First-principles data

TlZn2CsSb2 (P-3m1, #164) by r2SCAN+rVV10 => volume 32 Å³ per atom
La7Y5Nb4O28 (Pm) by r²SCAN => volume 14 Å³ per atom